Relaxed structures from a DFT study of these cases:
- a Si dangling bond (backed by two Si and one O) with added Cl near the interface of SiO2 on Si0.75Ge0.25(001) strained to Si
- a Si dangling bond (backed by two Si and one O) near the interface of SiO2 on Si0.75Ge0.25(001) strained to Si

They can include metastable forms and reference structures, such as a clean host or a free molecule. Learned potentials proposed many of the starting structures, and made any amorphous part.

A periodic cell (ClGe20H5O69Si113), relaxed in r2SCAN:
208
Lattice="10.8886 0 0 0 10.8886 0 0.5327 0.1803 30.2467" pbc="T T T"
O 2.839 8.209 0.143
O 8.319 2.724 0.23
Si 4.5 4.084 0.558
Si 1.69 7.098 0.569
Si 3.961 9.33 0.606
Si 7.266 1.563 0.761
Si 9.4 3.827 0.821
Si 7.457 7.375 0.787
Si 9.154 9.088 0.76
Si 1.149 1.144 0.897
Si 2.841 5.366 1.771
Si 5.578 8.206 1.942
Si 8.294 5.522 2.017
Si 0.113 8.175 1.961
Si 2.858 10.898 2
Si 5.702 2.762 2.061
Si 8.296 10.845 2.099
Si 10.838 2.607 2.234
Si 4.184 6.758 3.23
Si 4.22 1.413 3.335
Si 1.501 4.057 3.285
Si 6.976 4.149 3.435
Si 9.705 6.803 3.387
Si 1.462 9.536 3.354
Si 6.847 9.553 3.408
Si 9.54 1.285 3.582
Si 2.864 2.763 4.708
Si 2.86 8.15 4.654
Si 8.296 8.189 4.712
Si 8.261 2.76 4.839
Ge 0.147 5.396 4.752
Ge 5.504 5.456 4.75
Ge 0.112 10.825 4.842
Ge 5.505 10.909 4.796
Ge 1.526 6.823 6.137
Ge 6.937 6.84 6.143
Si 4.147 9.489 6.136
Ge 1.514 1.394 6.151
Ge 6.896 1.402 6.218
Si 4.172 4.08 6.164
Si 9.662 4.058 6.188
Si 9.602 9.478 6.197
Si 8.298 5.431 7.523
Si 10.995 8.149 7.534
Si 5.539 8.192 7.53
Si 2.838 10.866 7.529
Si 11.011 2.721 7.564
Si 5.519 2.76 7.571
Si 2.857 5.443 7.554
Si 8.284 10.882 7.56
Si 4.165 1.376 8.885
Si 9.632 1.368 8.925
Si 1.504 4.065 8.905
Si 6.941 4.084 8.903
Si 4.2 6.829 8.914
Si 9.641 6.791 8.888
Si 1.47 9.511 8.889
Si 6.907 9.53 8.904
Si 8.287 8.16 10.23
Si 2.868 2.735 10.285
Si 8.293 2.746 10.297
Ge 5.568 5.439 10.297
Ge 10.993 5.402 10.278
Si 2.845 8.199 10.278
Ge 5.516 10.909 10.276
Ge 10.99 10.857 10.302
Ge 1.522 1.368 11.694
Ge 6.885 1.415 11.707
Si 4.214 4.066 11.7
Si 9.647 4.062 11.712
Ge 1.509 6.79 11.676
Ge 6.97 6.829 11.707
Si 9.591 9.471 11.653
Si 4.158 9.566 11.69
Si 10.935 8.101 13.012
Si 5.551 8.236 13.005
Si 8.22 10.825 12.992
Si 11.029 2.717 13.06
Si 2.906 5.432 13.074
Si 8.33 5.429 13.106
Si 2.853 10.902 13.144
Si 5.533 2.782 13.168
Si 9.598 1.288 14.263
Si 1.416 9.427 14.324
Si 1.55 4.057 14.415
Si 4.262 6.886 14.379
Si 6.877 9.528 14.434
Si 6.972 4.133 14.514
Si 9.648 6.798 14.504
Si 4.181 1.419 14.566
Si 10.895 10.751 15.593
Si 8.37 2.653 15.717
Si 2.805 8.161 15.713
Ge 11.09 5.413 15.828
Ge 5.765 5.742 15.848
Si 8.277 8.222 15.803
Si 3.022 2.974 15.948
Ge 5.579 10.92 15.909
O 1.076 0.889 16.297
Si 10.08 3.616 16.991
Si 4.204 4.603 17.087
Si 1.814 6.577 17.134
Si 3.961 9.616 17.103
Si 9.419 9.757 17.105
Si 7.295 1.16 17.164
Si 0.812 2.001 17.447
O 2.319 2.622 17.451
Ge 6.947 7.18 17.493
O 3.025 5.604 17.661
O 8.368 10.904 17.659
H 3.033 10.539 17.814
O 5.013 3.97 18.349
H 9.665 3.98 18.358
O 9.993 8.97 18.427
O 6.795 2.001 18.472
O 1.108 7.222 18.452
Si 5.366 8.577 18.605
O 11.201 1.199 18.762
Si 6.32 3.412 19.109
O 7.553 4.474 19.117
O 9.595 6.421 19.194
Si 10.633 7.679 19.181
Si 8.014 6.024 19.371
O 5.978 9.864 19.446
O 4.79 7.544 19.752
Si 10.937 1.246 20.353
O 5.856 3.155 20.619
O 9.351 1.203 20.735
O 11.037 8.147 20.676
O 0.702 2.619 20.866
Si 5.668 10.434 20.938
O 4.674 0.816 20.97
O 7.743 6.301 20.96
O 0.715 10.788 20.976
O 3.276 2.983 21.27
Si 4.583 7.699 21.357
Si 4.738 2.357 21.466
O 1.61 4.997 21.588
Si 10.944 9.454 21.627
O 7.056 10.924 21.579
O 3.051 7.308 21.688
Si 1.79 3.378 21.779
O 4.949 9.23 21.761
Si 8.611 0.283 21.861
O 9.367 9.739 21.888
O 5.535 6.707 22.195
Si 7.019 6.116 22.404
Si 2.351 6.103 22.508
O 6.973 4.568 22.898
O 5.258 2.49 22.995
O 0.804 9.18 23.023
O 8.757 0.999 23.294
O 1.487 2.888 23.286
O 3.51 5.28 23.285
O 1.374 6.706 23.637
O 7.735 6.986 23.567
Si 6.209 3.489 23.85
H 1.891 3.34 24.035
Si 0.695 8.064 24.184
O 10.052 7.729 24.483
O 7.229 2.58 24.715
Si 8.138 1.238 24.761
Si 3.915 5.158 24.834
O 5.284 4.314 24.891
Si 8.608 7.206 24.91
O 7.264 10.817 25.196
O 2.658 4.352 25.482
O 4.116 6.608 25.507
O 1.393 8.605 25.519
O 8.722 5.777 25.687
O 9.387 1.478 25.764
O 7.99 8.343 25.893
O 5.481 8.864 25.943
H 2.839 10.596 26.117
Si 6.943 9.55 26.164
O 0.861 2.666 26.44
Si 4.602 7.673 26.627
Si 2.173 9.416 26.679
Si 2.114 3.619 26.818
Si 10.239 2.246 26.899
O 9.457 3.641 27.227
Si 9.062 5.223 27.173
O 3.297 8.385 27.279
O 3.365 2.753 27.358
O 5.564 4.162 27.581
O 10.311 6.112 27.736
O 5.484 6.842 27.717
O 7.001 10.117 27.689
O 5.503 1.41 27.829
O 1.116 9.917 27.807
O 1.675 4.78 27.853
O 10.405 1.177 28.125
Si 4.789 2.836 28.11
O 7.76 5.47 28.094
Si 6.164 5.488 28.306
Si 6.208 0.223 28.692
Si 0.599 5.608 28.735
Si 11.039 10.732 28.817
O 9.904 9.736 29.42
O 1.423 6.797 29.457
O 5.106 10.242 29.515
H 7.727 7.337 29.595
O 7.239 0.942 29.701
O 4.726 3.053 29.721
Cl 2.056 2.854 29.842
O 10.726 4.701 29.829
O 5.835 5.397 29.902
O 0.983 0.231 30.16

A periodic cell (ClGe20H5O69Si113), relaxed in HSE06:
208
Lattice="10.8886 0 0 0 10.8886 0 0.5327 0.1803 30.2467" pbc="T T T"
O 2.839 8.199 0.165
O 8.306 2.72 0.259
Si 4.513 4.087 0.576
Si 1.694 7.086 0.587
Si 3.959 9.322 0.619
Si 7.258 1.557 0.779
Si 9.391 3.819 0.841
Si 7.471 7.379 0.809
Si 9.172 9.099 0.78
Si 1.161 1.16 0.909
Si 2.851 5.364 1.788
Si 8.298 5.522 2.036
Si 0.121 8.172 1.976
Si 5.582 8.203 1.952
Si 2.856 10.894 2.01
Si 5.705 2.761 2.08
Si 8.295 10.844 2.115
Si 10.831 2.6 2.249
Si 4.186 6.758 3.24
Si 4.216 1.411 3.343
Si 1.502 4.051 3.29
Si 6.977 4.15 3.449
Si 9.708 6.804 3.398
Si 1.466 9.535 3.365
Si 6.848 9.548 3.416
Si 9.533 1.284 3.597
Si 2.862 2.761 4.713
Si 2.864 8.151 4.66
Si 8.296 8.188 4.716
Si 8.26 2.762 4.85
Ge 0.151 5.393 4.756
Ge 5.503 5.456 4.759
Ge 0.11 10.822 4.848
Ge 5.504 10.907 4.8
Ge 1.528 6.822 6.14
Ge 6.938 6.839 6.148
Si 4.147 9.488 6.14
Ge 1.512 1.392 6.155
Ge 6.894 1.401 6.222
Si 4.169 4.078 6.167
Si 9.664 4.058 6.192
Si 9.6 9.476 6.201
Si 8.299 5.429 7.523
Si 10.993 8.147 7.533
Si 5.538 8.192 7.531
Si 2.837 10.864 7.53
Si 11.009 2.721 7.566
Si 5.516 2.76 7.571
Si 2.857 5.442 7.555
Si 8.284 10.88 7.56
Si 4.162 1.376 8.88
Si 9.629 1.368 8.921
Si 1.503 4.064 8.902
Si 6.941 4.082 8.898
Si 4.197 6.83 8.911
Si 9.639 6.791 8.884
Si 1.469 9.508 8.883
Si 6.906 9.53 8.901
Si 8.286 8.159 10.222
Si 2.867 2.735 10.277
Si 8.289 2.745 10.29
Ge 5.566 5.438 10.288
Ge 10.991 5.403 10.272
Si 2.841 8.199 10.271
Ge 5.514 10.91 10.27
Ge 10.988 10.855 10.292
Si 9.588 9.47 11.642
Ge 1.52 1.366 11.682
Ge 6.882 1.415 11.704
Si 4.21 4.065 11.688
Si 9.642 4.062 11.7
Ge 1.506 6.791 11.672
Ge 6.967 6.83 11.697
Si 4.152 9.566 11.678
Si 11.024 2.717 13.04
Si 10.929 8.106 13.003
Si 5.542 8.236 12.989
Si 8.218 10.819 12.98
Si 2.906 5.429 13.06
Si 8.325 5.428 13.091
Si 2.849 10.9 13.132
Si 5.524 2.783 13.157
Si 9.599 1.287 14.242
Si 1.413 9.431 14.314
Si 1.544 4.054 14.392
Si 4.257 6.886 14.362
Si 6.868 9.525 14.415
Si 6.965 4.134 14.493
Si 9.636 6.801 14.484
Si 4.171 1.419 14.551
Si 10.886 10.752 15.578
Si 8.364 2.65 15.682
Si 2.802 8.158 15.695
Ge 11.084 5.413 15.793
Ge 5.761 5.744 15.83
Si 8.255 8.214 15.785
Si 3.007 2.972 15.929
Ge 5.571 10.917 15.889
O 1.054 0.874 16.314
Si 10.067 3.62 16.952
Si 7.291 1.163 17.133
Si 4.194 4.6 17.062
Si 1.807 6.572 17.107
Si 3.958 9.612 17.087
Si 9.4 9.752 17.071
Si 0.795 2.012 17.436
O 2.301 2.627 17.425
Ge 6.934 7.177 17.488
O 3.015 5.601 17.63
O 8.36 10.905 17.623
H 3.028 10.536 17.789
O 5.011 3.973 18.32
H 9.633 4 18.307
O 6.794 2.014 18.43
O 1.091 7.215 18.416
O 9.981 8.959 18.382
Si 5.35 8.577 18.604
O 11.185 1.254 18.772
Si 6.31 3.411 19.086
O 7.54 4.475 19.116
Si 10.623 7.679 19.148
O 9.586 6.424 19.179
Si 8.009 6.021 19.364
O 5.954 9.863 19.446
O 4.774 7.549 19.752
Si 10.926 1.265 20.361
O 5.835 3.135 20.587
O 11.037 8.164 20.632
O 9.343 1.212 20.747
O 0.687 2.624 20.905
Si 5.658 10.426 20.94
O 4.665 0.805 20.985
O 7.75 6.301 20.952
O 0.706 10.797 20.954
O 3.266 2.974 21.271
Si 4.584 7.693 21.357
Si 4.729 2.351 21.457
O 1.611 4.989 21.624
Si 10.939 9.459 21.593
O 7.053 10.911 21.566
O 3.059 7.291 21.699
Si 1.791 3.371 21.804
O 4.947 9.222 21.765
Si 8.605 0.273 21.853
O 9.364 9.735 21.856
O 5.548 6.707 22.185
Si 7.031 6.118 22.396
Si 2.353 6.102 22.532
O 6.979 4.571 22.885
O 5.258 2.504 22.978
O 0.797 9.18 22.986
O 8.749 0.962 23.297
O 1.512 2.871 23.309
O 3.504 5.284 23.318
O 1.372 6.723 23.644
O 7.751 6.979 23.561
Si 6.214 3.493 23.832
H 1.915 3.321 24.055
Si 0.692 8.088 24.167
O 10.053 7.758 24.481
O 7.232 2.576 24.686
Si 8.133 1.233 24.756
O 5.3 4.313 24.884
Si 3.928 5.149 24.858
Si 8.615 7.222 24.904
O 7.251 10.83 25.216
O 2.691 4.331 25.521
O 4.13 6.598 25.525
O 1.395 8.655 25.486
O 8.743 5.804 25.693
O 9.383 1.491 25.75
O 7.984 8.358 25.878
O 5.478 8.862 25.964
H 2.854 10.618 26.13
Si 6.936 9.556 26.174
O 0.858 2.667 26.442
Si 4.594 7.674 26.639
Si 2.171 9.437 26.666
Si 2.11 3.609 26.845
Si 10.232 2.254 26.887
O 9.454 3.65 27.213
Si 9.056 5.23 27.174
O 3.278 8.387 27.263
O 3.334 2.732 27.425
O 5.521 4.166 27.594
O 5.46 6.844 27.74
O 6.991 10.121 27.699
O 10.293 6.11 27.77
O 1.104 9.928 27.788
O 5.493 1.41 27.853
O 1.648 4.769 27.865
O 10.392 1.183 28.108
Si 4.776 2.83 28.141
O 7.734 5.462 28.069
Si 6.144 5.485 28.311
Si 6.202 0.221 28.71
Si 0.583 5.596 28.758
Si 11.049 10.753 28.806
O 9.935 9.761 29.449
O 1.419 6.769 29.488
O 5.108 10.236 29.534
H 7.751 7.321 29.619
O 7.228 0.936 29.722
O 4.755 3.048 29.748
O 10.707 4.688 29.844
O 5.841 5.393 29.909
Cl 2.108 2.951 29.967
O 1.027 0.294 30.109
